Task: estimate the ωB97M-V/SMD//B3LYP-D4 with no outer waters result for [TiF₃(H₂O)₃] in water (octahedral, doublet).
Answer: min. Ti-F Wiberg bond order (WBO) 0.56, highest titanium–fluorine Wiberg bond order 0.63, smallest Ti–O(water) Wiberg bond index (WBI) 0.22 and max Wiberg BO for Ti–aqua bonds 0.30